DFT results

| Crystal | Symmetry | System | Functional | Result | experimental value |
|---|---|---|---|---|---|
| tetragonal Nb2Co5NiAl4 | I4/mmm | - | PET-OMat-S (machine-learned potential) | lowest optical phonon at the zone centre (negative if imaginary) 117.6 cm⁻¹ | - |
| rhombohedral InAlS3 | R3c | - | DFT-PBEsol | calculated band gap 1.59 eV | - |
| AlB2-type NbB2 | P6/mmm | shear strain of +2.25% between the [1-100] and [11-20] directions | DFT-PBEsol | calculated band gap 0.00 eV | unstrained NbB2 (AlB2 type, P6/mmm): band gap = 0 eV (a metal, no gap) |
| YbNi2As2 | I4/mmm | -1% biaxial strain in the (100) plane | hybrid DFT (HSE06) | calculated band gap 0.00 eV | - |
| orthorhombic Y5ScPt3Pd3 | Imm2 | - | EV93 | density of states within about 0.4 eV of the Fermi level 0.631 states/eV per atom | - |
| Nb2TaVSi4Sb4 | I4mm | - | DFT-PBEsol | volume 17.5 Å³/atom | - |
| tetragonal ScCu2Ga4 | I4/mmm | at a pressure of 8 GPa | DFT (LDA) | density of states within about 0.2 eV of the Fermi level 0.424 states/eV per atom | - |
| hexagonal Hf4GaGeSi2 | P-6m2 | - | DFT (LDA) | calculated band gap 0.00 eV | - |